At the DFT (r2SCAN) level, tetragonal Ba-Mg-Au compound Ba6MgAu (space group I4/mmm) shows an elastic constant C33 of 20.42 GPa, an elastic constant C44 of 7.10 GPa, a Poisson's ratio (Hill average) of 0.248, a longitudinal speed of sound in a polycrystal of 2.276 km/s, a transverse speed of sound in a polycrystal of 1.317 km/s and an elastic Debye temperature of 117.8 K.
According to DFT-PBEsol, Ru2NiPtSi2 (space group P4/mmm) has an elastic constant C33 of 386.1 GPa, an elastic constant C44 of 112.5 GPa, a Poisson's ratio (Hill average) of 0.319, a longitudinal speed of sound in a polycrystal of 5.825 km/s, a transverse speed of sound in a polycrystal of 3.006 km/s and an elastic Debye temperature of 430.6 K.
At the DFT (r2SCAN) level, tetragonal HgBeSiSe4 (space group I-4) (lattice fixed to that of BeHgGeSe4) shows an elastic constant C33 of 61.33 GPa, an elastic constant C44 of 32.93 GPa, a Poisson's ratio (Hill average) of 0.249, a longitudinal speed of sound in a polycrystal of 3.692 km/s, a transverse speed of sound in a polycrystal of 2.135 km/s and an elastic Debye temperature of 243.6 K.
According to vdW-DF3-opt2, rhombohedral PbZrN2 (lead zirconium nitride) (space group R-3m) has an elastic constant C33 of 305.4 GPa, an elastic constant C44 of 77.42 GPa, a Poisson's ratio (Hill average) of 0.241, a longitudinal speed of sound in a polycrystal of 5.536 km/s, a transverse speed of sound in a polycrystal of 3.233 km/s and an elastic Debye temperature of 435.3 K.
At the hybrid DFT (HSE06) level, Ba2AuP (space group R3m) shows an elastic constant C33 of 39.65 GPa, an elastic constant C44 of 12.11 GPa, a Poisson's ratio (Hill average) of 0.277, a longitudinal speed of sound in a polycrystal of 2.732 km/s, a transverse speed of sound in a polycrystal of 1.518 km/s and an elastic Debye temperature of 150.3 K.
According to DFT (r2SCAN), rhombohedral Mg-Pd-Zn compound Mg4PdZn2 (space group R-3m) has an elastic constant C33 of 109.4 GPa, an elastic constant C44 of 22.18 GPa, a Poisson's ratio (Hill average) of 0.310, a longitudinal speed of sound in a polycrystal of 4.576 km/s, a transverse speed of sound in a polycrystal of 2.401 km/s and an elastic Debye temperature of 302.5 K.
According to DFT (r2SCAN), tetragonal Ta-Co-Cu compound Ta2CoCu (space group I4/mmm) has an elastic constant C33 of 286.1 GPa, an elastic constant C44 of 93.99 GPa and a Poisson's ratio (Hill average) of 0.375.
According to HSE06+D3, trigonal Ca2Al2Te5 (calcium aluminum telluride) (space group P-3m1) has an elastic constant C33 of 29.49 GPa, an elastic constant C44 of 7.84 GPa and a Poisson's ratio (Hill average) of 0.270.
At the HSEsol level, tetragonal Pt-Cu compound Pt2Cu3 (space group I4/mmm) shows an elastic constant C33 of 188.2 GPa, an elastic constant C44 of 112.1 GPa, a Poisson's ratio (Hill average) of 0.378, a longitudinal speed of sound in a polycrystal of 4.208 km/s, a transverse speed of sound in a polycrystal of 1.866 km/s and an elastic Debye temperature of 267.9 K.
According to vdW-DF-cx, CsMgIrCl6 (space group P312) has an elastic constant C33 of 31.14 GPa, an elastic constant C44 of 7.63 GPa, a Poisson's ratio (Hill average) of 0.332, a longitudinal speed of sound in a polycrystal of 3.101 km/s, a transverse speed of sound in a polycrystal of 1.555 km/s and an elastic Debye temperature of 168.5 K.
According to DFT (r2SCAN), hexagonal CaZnGe (calcium zinc germanide) (space group P63/mmc) has an elastic constant C33 of 67.78 GPa, an elastic constant C44 of 38.20 GPa, a Poisson's ratio (Hill average) of 0.182, a longitudinal speed of sound in a polycrystal of 5.069 km/s, a transverse speed of sound in a polycrystal of 3.159 km/s and an elastic Debye temperature of 372.0 K.
At the DFT-PBEsol level, trigonal FrKNaSb (francium potassium sodium antimonide) (space group P-3m1) shows an elastic constant C33 of 11.07 GPa, an elastic constant C44 of 8.20 GPa, a Poisson's ratio (Hill average) of 0.233, a longitudinal speed of sound in a polycrystal of 2.301 km/s, a transverse speed of sound in a polycrystal of 1.357 km/s and an elastic Debye temperature of 129.1 K.